Simulation summary

crystal  symmetry  case  functional  surface energy γ [J m-2]
orthorhombic hafnium copper oxide Hf3CuO  Cmcm, orthorhombic  (010) surface plane  r²SCAN+rVV10  1.9
FeNbTe3  P21/m  (100) surface  r²SCAN+rVV10  0.2